Computed values

We ran r2SCAN ΔSCF on HSE06 geometries on the mean line of the regular Si atoms inside the amorphous SiO2 in a stack of SiO2/Si(001) under 1.5% biaxial compressive strain (remark: one small model of the interface; includes this model's interface dipole) and found that its Si 2p binding energy relative to the Si valence band maximum, calibrated to one measured line is 103.62 eV.
We ran LAK ΔSCF on r2SCAN geometries on the mean line of the regular Si atoms 3 to 5.5 Å from the metal in the amorphous SiO2 in a stack of W(110)/a-SiO2/W(110) (+1.8 O/nm²) (remark: one small model of the interface; the stack has a lower, rebuilt form; the oxide's binding energies are probably too high) and found that its BE(Si 2p) from the Fermi level after calibration against a single measured line is 103.51 eV.